First-principles data

ordered MoAs₁.₇₅P₀.₂₅ (P3m1, no. 156) | PET-OMAD-S (machine-learned potential) | B0: 101 GPa
Sr₂Zn₃Ge (Pmm2, no. 25) | PBEsol | B0: 45 GPa
YLu3Zn2In2 (P-4m2) | PET-OMat-S (machine-learned potential) | B0: 62 GPa
Y₃In₃ZrTe₈ (R3̄m, no. 166) | PET-OMAD-S (machine-learned potential) | B0: 27 GPa
Al₄TiSnO₁₀ (Amm2, no. 38) | PBEsol | B0: 185 GPa
LuCoSi (P4/nmm, no. 129) | r2SCAN | B0: 113 GPa
Mg5SSeTe3 (R3m) | PET-MAD-S 1.6 (machine-learned potential) | B0: 41 GPa
Cd₃Hg₂S₄Te (Imm2, no. 44) | PBEsol | B0: 56 GPa
HfZrTiS₆ (Cm, no. 8) | HSE06+D3(BJ) | B0: 47 GPa
ZrPdAgSn (F4̄3m, no. 216) | HSE12s | B0: 133 GPa
La₂YSn (P4/mmm, no. 123) | HSE06 | B0: 46 GPa
KCO₃ (R3̄c, no. 167) | SevenNet-0 (machine-learned potential) | B0: 18 GPa